Computed values

Formula	Symmetry	Method	Result
Fr4KLiGa2F12	R-3m	r2SCAN	electrons per atom (filled shells, K 3p) 6.0; band centre from the valence band top (filled shells, K 3p) -9.51 eV; electrons per atom (filled shells, Ga 4s) 0.4; band centre from the valence band top (filled shells, Ga 4s) -4.34 eV; electrons per atom (filled shells, Ga 4p) 0.6; band centre from the valence band top (filled shells, Ga 4p) -2.58 eV
C17H16O5	P-1	r2SCAN+rVV10	calculated least direct gap 1.96 eV
Hf6RuZn5	Cmmm	r2SCAN	volume 17.5 Å³ per atom
ScNbCo2Sb2	Pmn21	r2SCAN	electron density of states mass 2.7 m_e; effective density of conduction states at 300 K 1.1e+20 per cm³; distance to the next conduction band 0.00 eV; hole mass 1.2 m_e; hole density of states mass 2.3 m_e; effective density of valence states at 300 K 8.9e+19 per cm³
ordered ReTe0.5SeS0.5	P-1	r2SCAN+rVV10	volume 21.6 Å³ per atom
Rb2Pu2O7	Imma	r2SCAN+U	electrons per atom (filled shells, Rb 4p) 5.9; band centre from the valence band top (filled shells, Rb 4p) -9.80 eV; electrons per atom (filled shells, Pu 6d) 1.6; band centre from the valence band top (filled shells, Pu 6d) -3.98 eV; electrons per atom (filled shells, Pu 5f) 4.7; band centre from the valence band top (filled shells, Pu 5f) -2.51 eV
Mg2ScUO6	R3	r2SCAN+U	energy above hull 37 meV/atom; density 5.98 g/cm³
Ba2OIF	Cmme	r2SCAN+rVV10	nearest neighbours (Ba–O) 2.48 Å; nearest neighbours (Ba–F) 2.65 Å; nearest neighbours (Ba–I) 3.78 Å
Y3Ni7Zn2	R-3m	r2SCAN	energy of formation -0.40 eV per atom
V2Pt9In	P4/mmm	r2SCAN	nearest neighbours (V–Pt) 2.69 Å; nearest neighbours (Pt–Pt) 2.74 Å; nearest neighbours (Pt–In) 2.77 Å
Ba6Ti5OS15	C2221	r2SCAN shifted to the HSE06 gap	refractive index at long wavelengths 2.77; electronic permittivity 7.68; refractive index at 589 nm 3.36; birefringence at long wavelengths 0.136; birefringence at 589 nm 0.398; onset of direct absorption at 1 per μm 1.57 eV
CoPtRuO6	P-31c	r2SCAN+U	calculated band gap 0.00 eV
Ag3(PF6)F2	C222	r2SCAN + SOC	valence spin splitting 23 meV; valence spin splitting coefficient α 0.12 eV Å; conduction spin splitting 0.00 meV
NaLiIn2Te4	I-4	HSE06	calculated least direct gap 2.22 eV; calculated band gap with spin-orbit coupling 1.96 eV; calculated least direct gap with spin-orbit coupling 1.96 eV
Fe2Co	P-3m1	r2SCAN	energy of formation -0.11 eV per atom
Ba6MgPd	Amm2	r2SCAN	elastic constant (C44) 2.2 GPa; elastic constant (C55) 3.7 GPa; elastic constant (C66) 5.9 GPa
Sc5MgNi4	P4/mmm	r2SCAN	states at the Fermi level 0.67 per eV per atom
Cs3LaNp2Se6	C2/m	r2SCAN+rVV10	nearest neighbours (Np–Se) 2.97 Å; nearest neighbours (La–Se) 3.02 Å; nearest neighbours (Cs–Se) 3.58 Å
DyAl3	R-3m	r2SCAN	volume 19.2 Å³ per atom
BaNiP	P21/c	r2SCAN	energy of formation -1.02 eV per atom
Ce2HfVN5	Cmc21	r2SCAN	states at the Fermi level 0.49 per eV per atom
La2RhSi2	C2/m	r2SCAN	shear modulus 41.5 GPa; Young's modulus 105 GPa; Poisson ratio 0.26; density 6.32 g/cm³; hydrostatic bulk modulus 72.3 GPa; universal anisotropy index 0.65
La2Pd4In3	Cmce	r2SCAN	electrons per atom (filled shells, In 5s) 1.1; band centre from the Fermi level (filled shells, In 5s) -5.95 eV; electrons per atom (filled shells, In 5p) 2.1; band centre from the Fermi level (filled shells, In 5p) -2.64 eV
Nb2Pd3Se8	Pbam	r2SCAN	mean electron mass 0.65 electron masses
rhombohedral CsGeBr3	-	r2SCAN+rVV10	band centre from the valence band top (filled shells, Br 4p) -3.33 eV
YMg2Zn	Cmcm	r2SCAN	states at the Fermi level per eV per atom of its element (Y 4d) 0.97; states at the Fermi level per eV per atom of its element (Zn 3d) 0.005
ScMgPt4Ga2	P4/mmm	r2SCAN	energy of formation -0.90 eV per atom
LaZr4Se8	R-3m	r2SCAN+rVV10	unscreened plasma energy of free electrons 3.12 eV; least unscreened plasma energy over polarisations 1.25 eV; lowest plasmon 1.34 eV; width of clear window above plasmon 0.43 eV; sunlight absorbed by an opaque piece 63 %; daylight through a 10 nm film 41 %
Ba8RhZn2	C2/m	r2SCAN+rVV10	field gradient Vzz (Rh) 1.54 ×10²¹ V/m²; field gradient's asymmetry (Rh) 0.56; field gradient Vzz (Zn) 3.71 ×10²¹ V/m²; field gradient's asymmetry (Zn) 0.53; quadrupole coupling size (Zn) 10.9 MHz; highest NQR line (Zn) 3.13 MHz
TlIBr	I4/mmm	r2SCAN+rVV10	field gradient Vzz (Br) 10.9 ×10²¹ V/m²; field gradient's asymmetry (Br) 0.00; quadrupole coupling size (Br) 81.2 MHz; highest NQR line (Br) 40.6 MHz
Th(SeO3)(SeO4)	P21/c	r2SCAN	mean Bader charge (Th) 2.97 e; mean Bader charge (Se) 2.59 e; mean Bader charge (O) -1.16 e
monoclinic MnSb2S4	C2/m	r2SCAN+rVV10	elastic constant (C46) -2.8 GPa